Crystal; System; Theory; Remark; Result
surface product of MoF6 + N-H* → N-MoF5* + HF on a-Si3N4 with 4.3 NH2 and 4.3 NH sites per square nanometer; H2 adsorbed, lateral cell area 1.16 nm², under 10 Pa of gas; transition-state theory on r²SCAN+rVV10; "not checked against measurements; one patch of a glass that a learned potential made; the precursor's own reaction is doubtful; the slab has a lower form"; log10 of the equilibrium fractional coverage by the intact molecule, ignoring reactions (250 °C) -7.4
rutile TiO2 with 2 Al for Ti and 1 O vacancy in 12 formula units; one quasi-random cell, stress-free, space group P1, the ideal rutile cell's axes a ≤ b; DFT-PBEsol; not checked against measurements; "lattice constant a 4.566 Å; lattice constant b 4.567 Å; lattice constant c 2.941 Å; volume per formula unit 30.66 Å³; largest deviation of a cell angle from 90° 1.3 degrees"